{"compound": "Mo2Ru3", "space_group": "R-3m", "system": "biaxially strained by +2% in the (10-10) plane", "method": "revPBE", "density of states N(E) averaged over approximately E_F ± 0.2 eV [states/eV per atom]": 1.227}
{"compound": "V4Cr3AgO12", "space_group": "P1", "method": "r²SCAN", "highest spin moment of any atom [μB]": 3.010}
{"compound": "GeSb2SeTe3", "system": "two-dimensional crystal", "method": "optB88-vdW", "remark": "without LO-TO splitting", "top zone-centre optical mode [cm-1]": 177}
{"compound": "TaC", "space_group": "P63/mmc", "method": "PBEsol", "remark": "doubtful", "mean magnitude of the group velocity on the Fermi surface [10⁵ m/s]": 5.993}
{"compound": "WAsI", "space_group": "P-6m2", "method": "LDA", "total DOS at the Fermi energy [states/eV per atom]": 0.914}
{"compound": "In2GaPAs2", "space_group": "Imm2", "method": "SevenNet-0 (machine-learned potential)", "average volume per atom [Å^3/atom]": 26.3}
{"compound": "NbVO5", "space_group": "Cm", "system": "biaxially strained by -1.6% in the (001) plane", "method": "HSEsol", "calculated smallest direct gap [eV]": 3.524}
{"compound": "MgGe2PbO5", "space_group": "P3m1", "method": "LDA", "remark": "doubtful: the gap is so narrow that the bands may be crossed or inverted", "calculated smallest direct gap [eV]": 0.170}
{"compound": "SiC", "space_group": "P6_3/mmc", "method": "rSCAN", "density of states N(E) averaged over approximately E_F ± 0.2 eV [states/eV per atom]": 0.075}
{"compound": "AsSbSe2Te", "space_group": "R3m", "method": "PBE+D3(BJ)", "wavenumber of the lowest-lying optical phonon at the Brillouin zone centre (negative if imaginary) [cm-1]": 52.49}
{"compound": "CsBa2AsBr2", "space_group": "P-6m2", "system": "biaxially strained by +0.75% in the (0001) plane", "method": "HSE06", "calculated smallest direct gap [eV]": 1.526}
{"compound": "In2AlP3", "space_group": "I-4m2", "method": "PBEsol", "length of lattice vector a [angstrom]": 4.053, "lattice parameter c [angstrom]": 17.20, "mass density [g/cm^3]": 4.108, "⟨d_NN⟩ [angstrom]": 2.459}
{"compound": "Ca3Mn2O7", "space_group": "Cmcm", "system": "-3.6% biaxial strain in the (001) plane, other dimensions held", "method": "PBEsol", "highest spin moment of any atom [μB]": 2.553, "average in-plane stress (σ_xx + σ_yy)/2 (tensile > 0) [GPa]": -17.94}
{"compound": "Hf3Ge3N8", "space_group": "R3", "method": "PET-OMat-S (machine-learned potential)", "average volume per atom [Å^3/atom]": 13.6}
{"compound": "TmMn4Al8", "space_group": "I4/mmm", "method": "PBE", "enthalpy of formation [eV per atom]": -0.35}
{"compound": "Se", "space_group": "P3_121", "observed": "highest zone-centre phonon = 237 cm⁻¹ (trigonal, A1 mode, Raman scattering)", "method": "PBE+D3", "remark": "without LO-TO splitting", "top zone-centre optical mode [cm-1]": 206}